Task: estimate the r²SCAN+rVV10 result for monoclinic Cs3ErY2Te6 (C2/m).
Answer: b-axis electron effective mass 0.41 m_e, me* along a 0.42 m_e and electron effective mass perpendicular to the ab plane 0.60 m_e

Task: estimate the HSE06 hybrid DFT result for triclinic AuPSe4 (P-1).
Answer: calculated smallest direct band-gap energy Eg,dir 1.88 eV, calculated energy gap including spin-orbit interaction 1.65 eV and calculated minimum direct band gap with spin-orbit coupling 1.90 eV

Q: What does r²SCAN+rVV10 give for tetragonal CdZnTe2 (P-4m2)?
A: The average Bader charge of Cd is 0.59 e, the average Bader charge of Zn is 0.61 e and the average Bader charge of Te is -0.60 e.

Q: What does r²SCAN+rVV10 give for monoclinic Cs3Rb2I5 (C2/m)?
A: The electron effective mass m* is 0.35 m_e.

Q: What does r2SCAN meta-GGA give for monoclinic SrGeV2O8 (C2/c)?
A: The average Bader charge of Sr is 1.70 e, the average Bader charge of Ge is 2.62 e, the average Bader charge of V is 2.28 e and the average Bader charge of O is -1.11 e.

Task: estimate the r2SCAN meta-GGA result for rhombohedral LaCuAu4In2 (R-3m).
Answer: interband contribution to ε2 at 3 eV 9.3 and interband contribution to ε2 at 5 eV 6.1

Task: estimate the HSE06 hybrid DFT result for monoclinic RbFePaO5 (C2/c).
Answer: calculated electronic band gap 1.65 eV

Q: What does r2SCAN meta-GGA give for tetragonal VMoNi2 (P4/mmm)?
A: The interband contribution to ε2 at 3 eV is 24 and the interband contribution to ε2 at 5 eV is 11.

Task: estimate the r2SCAN meta-GGA result for tetragonal Ru2AlAs (P4/mmm).
Answer: principal EFG component Vzz at the Ru site -5.38 ×10²¹ V/m², asymmetry parameter of the electric field gradient at Ru 0.33, magnitude of the Ru quadrupole coupling constant 59.8 MHz, frequency of the uppermost Ru NQR line 17.6 MHz, principal EFG component Vzz at the Al site -1.30 ×10²¹ V/m² and asymmetry parameter of the electric field gradient at Al 0.00

Q: What does r2SCAN meta-GGA give for tetragonal Mg9InAl2 (P4/mmm)?
A: The nearest-neighbour bond length d(Mg–Al) is 3.07 angstrom, the distance between nearest magnesium atoms is 3.07 angstrom and the nearest-neighbour bond length d(Mg–In) is 3.10 angstrom.

Task: estimate the r2SCAN meta-GGA result for Zr4MnZn3 (P4/mmm).
Answer: interband contribution to ε2 at 3 eV 16 and interband contribution to ε2 at 5 eV 7.3

Q: What does r2SCAN meta-GGA give for orthorhombic Ni8AlGe2 (Immm)?
A: The hyperbolic bandwidth is 0.00 eV and the average imaginary part of the interband relative permittivity (800–2500 nm) is 50.

Task: estimate the r²SCAN+U result for triclinic Ba4Pu3MoO12 (P-1).
Answer: formation enthalpy -3.16 eV/atom

Q: What does r²SCAN+rVV10 give for monoclinic Ba2PaBr8 (C2/m)?
A: The nearest-neighbour bond length d(Pa–Br) is 2.80 angstrom and the nearest-neighbour bond length d(Ba–Br) is 3.09 angstrom.

Q: What does r²SCAN+rVV10 give for tetragonal KNa2AsS4 (I-42m)?
A: The principal EFG component Vzz at the K site is -1.12 ×10²¹ V/m², the asymmetry parameter of the electric field gradient at K is 0.00, the magnitude of the K quadrupole coupling constant is 1.64 MHz, the frequency of the uppermost K NQR line is 0.818 MHz, the principal EFG component Vzz at the Na site is 1.57 ×10²¹ V/m² and the asymmetry parameter of the electric field gradient at Na is 0.00.

Q: What does r2SCAN meta-GGA give for SrAg2As2 (I4/mmm)?
A: The compression modulus is 67 GPa.